Calculated properties

PET-OMat-S (machine-learned potential) predicts that W$_3$Ta (R-3m) has a V/N of 16.6 Å³ per atom.
OFR2 gives ScZn$_2$Ga (P4/mmm) a formation enthalpy of -0.38 eV atom⁻¹.
PET-OMAD-S (machine-learned potential) predicts that Mg$_2$CdZn$_2$Se$_5$ (I-4m2) has a formation enthalpy of -0.86 eV atom⁻¹.
PBEsol+SOC gives Zr4FePd (P4/mmm) a near-Fermi-level density of states (DOS, window half-width ≈ 0.2 eV) of 1.073 states/eV per atom, a largest local magnetic moment (spin contribution) of 1.098 μ_B and a maximum absolute local orbital moment of 0.030 μ_B.
r²SCAN predicts that MgZrAuZn (F-43m) (remark: without LO-TO splitting) has a highest optical phonon frequency at Γ of 246 cm^-1.
rVV10 predicts that TaMn4Ru (F-43m) (+2% biaxial strain in the (111) plane, other dimensions held) has a near-Fermi-level density of states (DOS, window half-width ≈ 0.2 eV) of 1.127 states/eV per atom, a strain energy per atom of 18.04 meV per atom and a half-trace of the in-plane stress tensor (compression negative) of 11.21 GPa.
PBEsol gives BaCaZn$_2$Ga$_2$ (P-3m1) a formation enthalpy of -0.40 eV atom⁻¹.
HSE06 predicts that Al$_3$AsSb$_2$ (I-4m2) has a calculated direct band gap of 1.617 eV.